First-principles data

1. N at the Σ5 (310)[001] symmetric tilt grain boundary of Rh (fcc), solute coverage 1.09 atoms/nm²: RPBE (remark: the same calculation in r2SCAN missed its lab check) impurity segregation energy at its preferred segregation site, relative to its preferred site in bulk rhodium (negative if bound) -1.18 eV